First-principles data

SrRhPdP2 (space group I-4m2), (100) surface, 4.1 Å film / DFT (r2SCAN) / density of states within about 0.2 eV of the Fermi energy 0.599 states/eV per atom
BaLaAu4, (11-20) film, about 7 Å thick (on the ordered crystal's own axes) / hybrid DFT (HSE06) (remark: doubtful) / density of states within about 0.2 eV of the Fermi energy 0.382 states/eV per atom